Simulation summary

According to r2SCAN ΔSCF, a Ga atom (neighbours O at 1.82, 1.83 and 1.84 Å; H at 1.60 Å; nearest metal Ga at 2.84 Å; 1.6 Å from the defect) at an O vacancy holding one H (charge -1; as H on metal; the missing O was bonded to 1 Ga and 2 Zn; nearest metals Zn at 1.9 Å, Ga at 2.0 Å, Zn at 2.1 Å, Ga at 2.6 Å and Zn at 2.9 Å) in InGaZnO$_4$ (amorphous) (remark: not checked against measurements; a learned potential made the glass; metals trap two of the electrons, and in HSE06 such forms are almost never as stable as charge +1; includes a lasting rearrangement of the glass; without the cell's charged background, about 0.2 eV higher per unit of positive charge) has a Ga 2p BE shift vs. mean Ga BE of the defect-free film of -0.09 eV.